Computed values

At the PET-OMat-S (machine-learned potential) level, the (010) surface of W2Mo3 in #69 (6.7-Å-thick slab) shows a surface energy of 2.98 J m⁻².

According to PET-MAD-S 1.6 (machine-learned potential), the (001) surface of AuSb2 in #205 (13.6-Å-thick slab) has a surface energy of 0.41 J m⁻².

At the r2SCAN level, the (010) surface of RuIr5 in #12 (12.1-Å-thick slab) (remark: doubtful: it includes the strain energy of another functional's geometry) shows a surface energy of 3.21 J m⁻².

According to SevenNet-0 (machine-learned potential), the (110) surface of ScTaMnCo in #99 (8.6-Å-thick slab) has a surface energy of 1.70 J m⁻².

At the PBE+D3(BJ) level, the (11-20) surface of K2Ge2CS in P3m1 (3.5 Å film) (remark: doubtful: it includes the strain energy of another functional's geometry) shows a surface energy of 0.24 J m⁻².

According to MACE-MPA-0 (machine-learned potential), the (100) surface of TiSnO4 in #119 (7.7-Å-thick slab) has a surface energy of 0.62 J m⁻².

According to PBE, the (10-10) surface of CoNi2Si6 in #164 (6.6-Å-thick slab) has a surface energy of 1.55 J m⁻².

At the PBEsol level, the (111) surface of LaB6 in #221 (4.8-Å-thick slab) shows a surface energy of 1.90 J m⁻².

According to PET-OMAD-S (machine-learned potential), the (0001) surface of hcp Sc in #194 (12.7-Å-thick slab) has a surface energy of 1.16 J m⁻².

At the PBE level, the (010) surface of As2Sb2S3Te3 in #12 (6.0-Å-thick slab) shows a surface energy of 0.27 J m⁻².

According to PBE, the (100) surface of SrCaTi2O6 in #121 (8.1-Å-thick slab) (remark: doubtful: it includes the strain energy of another functional's geometry) has a surface energy of 0.99 J m⁻².

According to PBEsol, the (101) surface of Zr2Ni in #140 (6.0-Å-thick slab) has a surface energy of 1.97 J m⁻².